ordered Mg0.2Cd0.4Zn0.4Se (#119) by PET-MAD-S 1.6 (machine-learned potential) => E_form -0.93 eV atom⁻¹